Calculated properties

With DLPNO-CCSD(T)/CBS//B3LYP-D4 plus ωB97M-V/SMD solvation, we obtain for the aqueous-phase Si-H cleavage reaction between HF and the Si(SiH₃)₃-H cluster representing silicon (4 additional explicit water molecules, 1 M etchant, associative mechanism) (remark: this method missed its lab check) a complexation free energy at 25 °C (reactant complex minus separated reactants) of 32.8 kJ/mol, a G_rel of the intermediate (adduct, 25 °C, separated reactants as reference) of 98.8 kJ/mol, a ΔG(TS2, Si–H cleavage + H transfer) vs. separated reactants at 25 °C of 106.6 kJ/mol and a Gibbs free energy of the product complex relative to the separated reactants at 25 °C of -14.9 kJ/mol.
With PBE0-D3(BJ)/SMD//B3LYP-D4, we obtain for the oxidation of the Si–Si bond in the silicon cluster model SiH(SiH₃)₂-SiH₃ by HO₂⁻ in aqueous solution (1 explicit waters beyond the reactants, c(etchant) = 1 mol/L, multistep oxidation) (remark: this method missed its lab check; with so few waters the separated reactants lie too high, so the etchant seems too reactive) a complexation free energy at 25 °C (reactant complex minus separated reactants) of 35.0 kJ/mol, a Gibbs energy change on forming the intermediate (bond not yet broken) from the isolated reactants at 25 °C of 8.2 kJ/mol, a ΔG(isolated reactants → TS2) at 25 °C (Si-O forms while Si-Si and O-O break in TS2) of 24.0 kJ/mol and a Gibbs free energy of the product complex relative to the separated reactants at 25 °C of -466.9 kJ/mol.
Calculations on aqueous-phase Si–H bond scission by H2O with H₃PO₄ assistance in the Si model cluster Si(SiH₃)(OH)₂-H (3 additional explicit water molecules, 1 M etchant, associative mechanism) with LC-ωPBE-D3(BJ)/SMD//B3LYP-D4 (remark: this method missed its lab check) yield a complexation free energy at 25 °C (reactant complex minus separated reactants) of 14.6 kJ/mol, a G_rel of the intermediate (adduct, 25 °C, separated reactants as reference) of 83.4 kJ/mol, a ΔG(TS2, Si–H cleavage + H transfer) vs. separated reactants at 25 °C of 91.2 kJ/mol and a Gibbs free energy of the product complex relative to the separated reactants at 25 °C of -67.1 kJ/mol.
Calculations on the cleavage of the Cd–Te bond by HBr in water for the Cd(OH)(H₂O)₂-TeH cluster model of CdTe (3 additional explicit water molecules, 1 M preassociated etchant, incoming ligand binds to the metal first) with r2SCAN-D4/SMD//B3LYP-D4 (remark: this method missed its lab check; a structure keeps a stray imaginary mode; includes the metal's uptake of water; the metal may hold too few waters) yield a complexation free energy at 25 °C (reactant complex minus separated reactants) of -69.0 kJ/mol, an activation free energy from the separated reactants to the first transition state (Cd–Br bond formation) at 25 °C of -56.9 kJ/mol, a ΔG(INT) relative to isolated reactants (bond unbroken, new metal-bound group other than H₂O, T = 25 °C) of -86.3 kJ/mol, a relative Gibbs free energy of transition state 2 vs. separated reactants, Cd–O bond forming and Cd–Te bond breaking, at 25 °C of -32.9 kJ/mol and a Gibbs free energy of the product complex relative to the separated reactants at 25 °C of -41.1 kJ/mol.
Calculations on Si–N bond cleavage by aqueous H₂F₃⁻ in the silicon nitride cluster model Si(OH)₃-NHSi(OH)₃ (3 additional explicit water molecules, 1 M etchant, associative mechanism) with r2SCAN-D4/SMD//B3LYP-D4 (remark: this method missed its lab check) yield a complexation free energy at 25 °C (reactant complex minus separated reactants) of -12.1 kJ/mol, a Gibbs energy of activation for TS1 measured from the separated reactants (Si-F formation and H transfer, 25 °C) of 25.5 kJ/mol, a G_rel of the intermediate (adduct, 25 °C, separated reactants as reference) of -31.6 kJ/mol, a Gibbs free energy ΔG at 25 °C of the second transition state, in which the Si–N bond breaks and H is transferred, referenced to infinitely separated reactants of -13.7 kJ/mol and a Gibbs free energy of the product complex relative to the separated reactants at 25 °C of -73.7 kJ/mol.
With PBE0-D3(BJ)/SMD//B3LYP-D4, we obtain for the oxidation of GeH₃-H at the Ge-H bond by aqueous H₂O₂ in the presence of HF (concerted oxidation pathway, 3 extra explicit waters, 1 mol L⁻¹ pre-associated etchant) (remark: this method missed its lab check) a complexation free energy at 25 °C (reactant complex minus separated reactants) of 21.4 kJ/mol, a relative free energy of the TS (Ge-H and O-O cleavage with Ge-O and H-O formation, separated reactants = 0, 25 °C) of 122.3 kJ/mol and a Gibbs free energy of the product complex relative to the separated reactants at 25 °C of -346.7 kJ/mol.
With DLPNO-CCSD(T)/CBS//B3LYP-D4 plus ωB97M-V/SMD solvation, we obtain for the aqueous cleavage of the Si-C bond of SiF₃-C₂H₅ (a cluster model of a low-k film, as made or after a plasma) by OH⁻ (3 additional explicit water molecules, 1 M etchant, associative mechanism) (remark: this method missed its lab check) a complexation free energy at 25 °C (reactant complex minus separated reactants) of 36.2 kJ/mol, a Gibbs energy of activation for TS1 measured from the separated reactants (Si-O formation and H transfer, 25 °C) of 38.0 kJ/mol, a G_rel of the intermediate (adduct, 25 °C, separated reactants as reference) of -42.4 kJ/mol, a free energy of the second transition state with respect to the isolated reactants, Si–O bond making, Si–C bond breaking and H transfer, 25 °C of 107.3 kJ/mol and a Gibbs free energy of the product complex relative to the separated reactants at 25 °C of -152.8 kJ/mol.
With ωB97M-V/C-PCM//B3LYP-D4, we obtain for the aqueous cleavage of the Hf-N bond of HfF3-NHHf(OH)3 (a cluster model of the oxidised surface of a nitride of Hf) by HF with H3O⁺ (3 further explicit waters, etchant at 1 mol/L, its parts already together, a path on which the metal first binds the new group) (remark: this method missed its lab check; includes the metal's uptake of water; the metal may hold too few waters; forms with a further bridge, which can be much lower, were left out) a complexation free energy at 25 °C (reactant complex minus separated reactants) of -265.2 kJ/mol, an activation free energy from the separated reactants to the first transition state (Hf–F bond formation) at 25 °C of -239.4 kJ/mol, a ΔG(INT) relative to isolated reactants (bond unbroken, new metal-bound group other than H₂O, T = 25 °C) of -313.7 kJ/mol, a G(TS2) − G(separated reactants) for the Hf–N bond-breaking step at 25 °C of -273.6 kJ/mol and a Gibbs free energy of the product complex relative to the separated reactants at 25 °C of -406.9 kJ/mol.
With ωB97M-V/SMD//B3LYP-D4, we obtain for the aqueous cleavage of the Si-O bond of Si-OH at a bridgehead of the cage Si(OSiH2O)3SiH (a cluster model of SiO2) by H3PO4 (3 additional explicit water molecules, 1 M etchant, associative mechanism) (remark: this method missed its lab check) a complexation free energy at 25 °C (reactant complex minus separated reactants) of 24.2 kJ/mol, an activation free energy from the separated reactants to the first transition state (Si–O bond formation) at 25 °C of 60.2 kJ/mol, a free energy of intermediate 1 (adduct) at 25 °C with respect to the separated reactants of 52.2 kJ/mol, a ΔG(separated reactants → adduct Int2) at 25 °C of 61.2 kJ/mol, a Gibbs energy ΔG of the Si–O bond-breaking transition state TS3 at 25 °C referenced to infinitely separated reactants of 63.2 kJ/mol and a Gibbs free energy of the product complex relative to the separated reactants at 25 °C of 19.0 kJ/mol.
Calculations on the aqueous cleavage of the Si-O bond of SiF3-OAs(OH)2 (a cluster model of arsenic-doped oxide) by water (helped by H3PO4) (3 further explicit waters, etchant at 1 mol/L, associative path) with PBE0-D3(BJ)/SMD//B3LYP-D4 (remark: this method missed its lab check) yield a complexation free energy at 25 °C (reactant complex minus separated reactants) of 12.0 kJ/mol.
With ωB97M-V/SMD//B3LYP-D4, we obtain for the oxidation of the Si–Ge bond in the SiGe cluster model Si(OH)₂F-GeH₃ by HO₂⁻ in water (multistep oxidation in 1 M etchant with 3 extra explicit solvent waters) (remark: this method missed its lab check) a complexation free energy at 25 °C (reactant complex minus separated reactants) of -19.9 kJ/mol, a G_rel of the intermediate (adduct, 25 °C, separated reactants as reference) of -27.7 kJ/mol, a Gibbs energy at 25 °C of the 2nd TS (forming bond Ge–O, breaking bonds Si–Ge and O–O) minus that of the separated reactants of 4.6 kJ/mol and a Gibbs free energy of the product complex relative to the separated reactants at 25 °C of -483.5 kJ/mol.
Calculations on HF₂⁻-mediated Si–O bond scission in the SiO₂ model cluster Si(OSiH₃)F₂-OSiH₃ in water (+1 explicit H2O, [etchant] = 1 M, associative route) with DLPNO-CCSD(T)/CBS//B3LYP-D4 plus ωB97M-V/SMD solvation (remark: this method missed its lab check; with so few waters the separated reactants lie too high, so the etchant seems too reactive) yield a complexation free energy at 25 °C (reactant complex minus separated reactants) of 21.8 kJ/mol, an activation free energy from the separated reactants to the first transition state (Si–F bond formation) at 25 °C of 23.1 kJ/mol, a free energy of intermediate 1 (adduct) at 25 °C with respect to the separated reactants of 3.1 kJ/mol, a Gibbs free energy of TS2 (Si–O bond formation) relative to the separated reactants at 25 °C of 26.7 kJ/mol, a ΔG(separated reactants → adduct Int2) at 25 °C of 30.9 kJ/mol and a G_rel of TS3 (breaking Si···O bond, 2 H transfers, zero at separated reactants, 25 °C) of 48.6 kJ/mol.